At the PET-OMat-S (machine-learned potential) level, a neutral Zn vacancy in MgZn2O3 (space group P-3m1) (under +3% of biaxial strain in the (0001) plane ({111} on the underlying cubic axes), 24-atom cell, from the pure elements) shows a formation energy of 4.35 eV.
According to DFT-PBEsol, a neutral O vacancy (site 3 of 6) in monoclinic WO3 (space group P21/c) (32-atom cell, O-rich) has a formation energy of 4.32 eV.
At the DFT-PBEsol level, the neutral point defect Vac_Si in silica (space group Fddd) (36-atom supercell, Si-rich conditions) (remark: doubtful) shows a formation energy of 16.30 eV.
According to PET-OMAD-S (machine-learned potential), the neutral point defect Vac_Se (next to 3 Ta) in WTaS2Se2 (space group P3m1) (24-atom cell, chemical potentials of the pure elements) (remark: doubtful: it includes the strain energy of another functional's geometry) has a formation energy of 2.69 eV.
At the DFT (LDA) level, the neutral point defect Vac_O (next to 1 Ge and 2 Sn) in SnGeO4 (space group Cmmm) (24-atom cell, chemical potentials of the pure elements) shows a formation energy of 4.38 eV.
At the DFT-PBE level, the neutral point defect Vac_Se (site 1 of 5) in TeSe5 (space group P1) (30-atom supercell, Te-rich conditions) shows a formation energy of 1.17 eV.
At the DFT (LDA) level, the neutral point defect Vac_As in molybdenum monoarsenide (space group P63/mmc) (32-atom supercell, Mo-rich conditions) (remark: doubtful: it includes the strain energy of another functional's geometry) shows a formation energy of 2.89 eV.
At the PBE+D3(BJ) level, the neutral point defect Vac_Se (site 3 of 3) in Mo2Se3Te (space group P3m1) (24-atom cell, chemical potentials of the pure elements) shows a formation energy of 3.37 eV.
At the DFT-PBE level, a neutral In vacancy in Y2InN3 (space group Immm) (30-atom cell, from the pure elements) shows a formation energy of 4.48 eV.
At the PET-OMat-S+D3(BJ) (machine-learned potential) level, the neutral point defect In_Sb in indium antimonide (32-atom supercell, Sb-rich conditions) shows a formation energy of 1.35 eV.
According to DFT-PBE, the neutral point defect Vac_N (next to 3 In and 3 Sc) in GaInScN3 (space group P3m1) (24-atom cell, chemical potentials of the pure elements) (remark: doubtful: it includes the strain energy of another functional's geometry) has a formation energy of 2.48 eV.
According to DFT (LDA), the neutral point defect H_i in sinoite (disilicon dinitride oxide) (40-atom cell, chemical potentials of the pure elements) (remark: doubtful: it includes the strain energy of another functional's geometry) has a formation energy of 2.68 eV.
According to PW91, the neutral point defect Vac_Zn (site 2 of 3) in Zn3Mg2O5 (space group R3m) (30-atom cell, chemical potentials of the pure elements) (remark: doubtful: it includes the strain energy of another functional's geometry) has a formation energy of 5.88 eV.
According to DFT-PBE, a neutral Se vacancy (next to 3 Sn) in HfSn2S4Se2 (space group P3m1) (36-atom cell, from the pure elements) (remark: doubtful: it includes the strain energy of another functional's geometry) has a formation energy of 0.96 eV.
According to DFT-PBEsol, the neutral point defect Vac_Sb in A15 Nb3Sb (32-atom supercell, Nb-rich conditions) has a formation energy of 4.27 eV.
According to revTPSS, the neutral point defect B_i in HfTi2CN2 (space group P3m1) (24-atom cell, chemical potentials of the pure elements) (remark: doubtful: it includes the strain energy of another functional's geometry) has a formation energy of 3.40 eV.
At the PET-OMAD-S (machine-learned potential) level, a neutral Cd vacancy (site 2 of 5) in Cd5HgS3Te3 (space group Pm) (24-atom cell, from the pure elements) shows a formation energy of 2.22 eV.
At the DFT (LDA) level, the neutral point defect Hf_i in WHfN (space group P31m) (27-atom cell, chemical potentials of the pure elements) (remark: doubtful) shows a formation energy of 7.46 eV.
At the DFT (LDA) level, the neutral point defect Vac_Na in sodium perrhenate (space group C2/c) (24-atom cell, chemical potentials of the pure elements) (remark: doubtful: it includes the strain energy of another functional's geometry) shows a formation energy of 5.99 eV.
At the LAK level, the neutral point defect Na_K in NaKSb2O6 (space group R3) (40-atom cell, chemical potentials of the pure elements) (remark: doubtful: it includes the strain energy of another functional's geometry) shows a formation energy of 0.26 eV.
According to DFT-PBE, the neutral point defect Sb_i in Pd2ZrSrSb2 (space group R3m) (24-atom cell, chemical potentials of the pure elements) (remark: doubtful: it includes the strain energy of another functional's geometry) has a formation energy of 3.22 eV.
According to SevenNet-0 (machine-learned potential), the neutral point defect Hf_i in t-hafnium oxide (in-plane strain: -3% biaxial, plane: (001), cell size: 24 atoms, μ_O at the O-rich limit) has a formation energy of 16.54 eV.
According to SevenNet-0 (machine-learned potential), the neutral point defect Vac_Ni (site 6 of 8) in Ni8GeSi3 (space group Pm) (24-atom cell, chemical potentials of the pure elements) has a formation energy of 0.73 eV.
According to DFT-PBEsol, the neutral point defect Al_Co in cobalt aluminide (space group R-3m) (32-atom supercell, Al-rich conditions) has a formation energy of -0.21 eV.
According to r2SCAN+rVV10, the neutral point defect Vac_C (next to 1 Ge and 3 Pb) in Pb3SiGe2C6 (space group P31m) (36-atom cell, chemical potentials of the pure elements) (remark: doubtful: it includes the strain energy of another functional's geometry) has a formation energy of -0.88 eV.
According to revPBE+D3(BJ), the neutral point defect Vac_Si (site 2 of 4) in SnSi4C5 (space group P3m1) (40-atom cell, chemical potentials of the pure elements) (remark: doubtful: it includes the strain energy of another functional's geometry) has a formation energy of 6.89 eV.
At the MACE-MPA-0 (machine-learned potential) level, the neutral point defect Vac_O in ilmenite cadmium metastannate (space group R-3) (30-atom cell, chemical potentials of the pure elements) shows a formation energy of 3.68 eV.
At the AM05 level, the neutral point defect Vac_Au in BiSnCuAu (space group P3m1) (36-atom cell, chemical potentials of the pure elements) (remark: doubtful: it includes the strain energy of another functional's geometry) shows a formation energy of 0.96 eV.
According to PET-OMAD-S (machine-learned potential), the neutral point defect Br_I in CaCsI2Br (space group Pmmm) (30-atom cell, chemical potentials of the pure elements) has a formation energy of -0.52 eV.
At the DFT-PBE level, the neutral point defect Vac_Nb in NbTaTiC3 (space group Cm) (biaxially strained by +0.75% in the (10-10) plane, supercell of 24 atoms, pure-element chemical potentials) (remark: doubtful: it includes the strain energy of another functional's geometry) shows a formation energy of 5.34 eV.
At the PET-OMat-S+D3(BJ) (machine-learned potential) level, a neutral Se vacancy (site 1 of 2) in Hf3S4Se2 (space group P3m1) (36-atom cell, from the pure elements) shows a formation energy of 3.42 eV.
According to MACE-MPA-0+D3(BJ) (machine-learned potential), the neutral point defect Ga_i in Ga3InSe3S (space group P3m1) (32-atom cell, chemical potentials of the pure elements) has a formation energy of 0.52 eV.